{"formula": "LaFeSn3", "sg": "I4mm", "xc": "LDA", "remark": "doubtful: it includes the strain energy of another functional's geometry", "formation energy [eV/atom]": -0.36}
{"formula": "InAt3", "sg": "C2/m, No. 12", "case": "sheet, 1 monolayer", "xc": "PET-MAD-S 1.6+D3(BJ) (machine-learned potential)", "formation energy [eV/atom]": -0.53}
{"formula": "Sn2TiS2Se4", "sg": "C2/m, No. 12", "xc": "r2SCAN+D3(BJ)", "formation energy [eV/atom]": -0.73}
{"formula": "Zr2TiPt9", "sg": "P-3m1", "xc": "PBEsol", "formation energy [eV/atom]": -0.99}
{"formula": "Pb2HgMgP4", "sg": "I-4, No. 82", "xc": "WC", "remark": "doubtful: it includes the strain energy of another functional's geometry", "formation energy [eV/atom]": 0.05}
{"formula": "CrMoAs4", "sg": "Cm, No. 8", "xc": "r2SCAN+rVV10", "formation energy [eV/atom]": -0.17}
{"formula": "Y2Sr2O5", "sg": "C2/m, No. 12", "xc": "LDA", "remark": "doubtful: it includes the strain energy of another functional's geometry", "formation energy [eV/atom]": -3.51}
{"formula": "BaSrLa2CoTe2O12", "sg": "R3", "xc": "PBEsol", "formation energy [eV/atom]": -2.22}
{"formula": "Y2SrF8", "sg": "C2/m, No. 12", "xc": "PET-MAD-S 1.6 (machine-learned potential)", "formation energy [eV/atom]": -4.44}
{"formula": "CoPt4Zn", "sg": "P4/mmm", "xc": "r2SCAN", "remark": "doubtful: it includes the strain energy of another functional's geometry", "formation energy [eV/atom]": -0.29}
{"formula": "MgSrBaH6", "sg": "P3m1, No. 156", "xc": "RPA@r2SCAN", "formation energy [eV/atom]": -0.53}
{"formula": "Ga2InAg3Se6", "sg": "C2/m, No. 12", "xc": "PET-OMAD-S (machine-learned potential)", "formation energy [eV/atom]": -0.30}
{"formula": "Cu3Sc3SiGe2", "sg": "P-62m, No. 189", "xc": "PBEsol", "formation energy [eV/atom]": -0.73}
{"formula": "ZnAgPd2", "sg": "P4/mmm, No. 123", "xc": "PBEsol", "formation energy [eV/atom]": -0.35}
{"formula": "Ti8C2N3", "sg": "C2/m, No. 12", "xc": "r2SCAN", "formation energy [eV/atom]": -1.35}
{"formula": "W5Ta3", "sg": "Im-3m, No. 229", "xc": "PET-MAD-S 1.6 (machine-learned potential)", "formation energy [eV/atom]": -0.08}
{"formula": "Hf2Sc7", "sg": "P-31m, No. 162", "xc": "PBEsol", "formation energy [eV/atom]": 0.05}
{"formula": "Al2Nb3C", "sg": "P4_132, No. 213", "xc": "HSE06", "remark": "doubtful: it includes the strain energy of another functional's geometry", "formation energy [eV/atom]": -0.62}
{"formula": "Hf2VSe4S2", "sg": "C2/m, No. 12", "xc": "r2SCAN+rVV10", "formation energy [eV/atom]": -1.37}
{"formula": "BaGe7As3P9", "sg": "P1, No. 1", "xc": "r2SCAN", "formation energy [eV/atom]": -0.21}
{"formula": "Ga3MnY2", "sg": "P6_3/mmc, No. 194", "xc": "TM", "remark": "doubtful: it includes the strain energy of another functional's geometry", "formation energy [eV/atom]": -0.58}
{"formula": "Al4Pt2Ru", "sg": "R-3m, No. 166", "xc": "LDA", "remark": "doubtful: it includes the strain energy of another functional's geometry", "formation energy [eV/atom]": -0.96}
{"formula": "ZnAg2Sc", "sg": "Cmcm, No. 63", "xc": "PBEsol", "formation energy [eV/atom]": -0.23}
{"formula": "In4AuTi5", "sg": "P4/mmm, No. 123", "xc": "PET-MAD-S 1.6 (machine-learned potential)", "formation energy [eV/atom]": -0.24}
{"formula": "Cu2LaMg6", "sg": "P4/mmm, No. 123", "xc": "r2SCAN", "formation energy [eV/atom]": -0.08}
{"formula": "perovskite lanthanum lutetium oxide", "xc": "LDA", "remark": "doubtful: it includes the strain energy of another functional's geometry", "formation energy [eV/atom]": -3.81}
{"formula": "SnZrHf", "sg": "P4/nmm, No. 129", "xc": "PET-MAD-S 1.6 (machine-learned potential)", "formation energy [eV/atom]": -0.48}
{"formula": "ZnBeTeS", "sg": "Cm, No. 8", "xc": "HSE06", "remark": "doubtful: it includes the strain energy of another functional's geometry", "formation energy [eV/atom]": -0.69}
{"formula": "AlCu4Sc5", "sg": "P4/mmm, No. 123", "xc": "LDA", "remark": "doubtful: it includes the strain energy of another functional's geometry", "formation energy [eV/atom]": -0.30}
{"formula": "AlHg2CuSe4", "sg": "Pmn2_1, No. 31", "xc": "optB88-vdW", "remark": "doubtful: it includes the strain energy of another functional's geometry", "formation energy [eV/atom]": -0.46}
{"formula": "Zr3HfC2", "sg": "P-3m1, No. 164", "xc": "r2SCAN", "formation energy [eV/atom]": -0.75}
{"formula": "Al9Pd5Ag", "sg": "R3, No. 146", "xc": "r2SCAN", "formation energy [eV/atom]": -0.69}